According to DFT-HSE06, an O vacancy with added H near the interface of amorphous La2O3 on amorphous SiO2 (2.4 Å into the amorphous La2O3 from interface 1) (remark: one site in one model; the glass itself may hold the carrier; this method missed its lab check) has an E(+1/0) − E_V, with E_V of amorphous La2O3 of 4.08 eV.